DFT results

1. orthorhombic TaVWN₃ [Amm2], -2.4% strain applied along the [001] axis: PET-OMat-S (machine-learned potential) strain energy per atom 10.44 meV per atom, uniaxial normal stress (compression negative) -13.98 GPa
2. tetragonal TiMoN [I4₁md], +1.6% biaxial strain in (001), no Poisson relaxation: SevenNet-l3i5 (machine-learned potential) strain energy per atom 10.59 meV per atom, mean biaxial stress (tension positive) 8.230 GPa